We ran LAK on Bi2TiZr3P2 (P3m1) and found that its mean density of states in a window of roughly ±0.2 eV centred on E_F is 0.300 states/eV per atom.

We ran DFT (r2SCAN) on AlGa3N3As (P3m1) and found that its wavenumber of the lowest-lying optical phonon at the Brillouin zone centre (negative if imaginary) is 67.50 1/cm.

When Mn7Co (Fm-3m) is calculated with PET-OMat-S (machine-learned potential), the G_VRH is 86.69 GPa, the E_VRH is 211.8 GPa, the elastic stiffness coefficient c11 is 181.6 GPa, the elastic stiffness coefficient c12 is 99.43 GPa, the elastic stiffness coefficient c44 is 142.1 GPa and the Poisson's ratio (Voigt–Reuss–Hill average) is 0.222.

We ran DFT (r2SCAN) on HgCd2S3 (P6_3mc) and found that its theoretical density is 5.635 g/cc, its ⟨d_NN⟩ is 2.550 angstrom, its a is 4.176 angstrom, its c lattice constant is 20.36 angstrom and its avg. NN distance at the Hg site (4 neighbors) is 2.564 angstrom.

When SnHgAg2Se4 (I-42m) is calculated with MS1, the E_form is -0.22 eV per atom.

When Zn3SnSSe3 (Pmm2) is calculated with DFT (PBEsol), the calculated VBM–CBM gap is 0.32 eV.

When CaCo2SiSb (I4mm) (-2.4% biaxial strain in the (001) plane) is calculated with MACE-MPA-0 (machine-learned potential), the cell volume per atom is 16.6 Å³/atom.

When SnPtS3Se (Cm) is calculated with HSE06+D3(BJ) (remark: without LO-TO splitting), the top zone-centre optical mode is 350 1/cm.

We ran DFT (LDA) on YKSSe (R3m) and found that its E_form is -1.93 eV per atom.

We ran DFT (PBEsol) on Ti3TaSi2Ge2 (Pm) and found that its resistivity ρ at 300 K is 31.9 μΩ·cm.

We ran EAM (force field) on AgPt4Pd4 (I4/mmm) and found that its G_VRH is 59.29 GPa, its E_VRH is 163.9 GPa, its elastic stiffness coefficient c11 is 314.8 GPa, its elastic stiffness coefficient c12 is 165.3 GPa, its elastic stiffness coefficient c13 is 209.7 GPa and its elastic stiffness coefficient c33 is 295.7 GPa.

When BiCo4Mn4Sb3 (P-43m) is calculated with DFT (PBEsol), the theoretical density is 8.907 g/cc, the ⟨d_NN⟩ is 2.478 angstrom, the a is 5.769 angstrom and the avg. NN distance at the Co site (8 neighbors) is 2.498 angstrom.

We ran PET-OMat-S (machine-learned potential) on rutile tin dioxide (P4_2/mnm) ((110) biaxial strain, ε = +1.2%) and found that its E_strain is 5.032 meV per atom and its average in-plane normal stress (+ tensile, − compressive) is 5.174 GPa.

We ran DFT (r2SCAN) on PtLaSi (I4_1md) ((001) biaxial strain, ε = -1.5%) and found that its calculated VBM–CBM gap is 0.00 eV. Experimentally, unstrained PtLaSi (tI12, I41md) has a band gap of 0 eV (a metal, no gap).

We ran RPA@r2SCAN on rock-salt cadmium oxide and found that its relative energy vs. the sphalerite-type polymorph is -80.05 meV per atom.

We ran hybrid DFT (HSE06) on ZnSn2CdO4 (Pm) and found that its calculated VBM–CBM gap is 1.43 eV.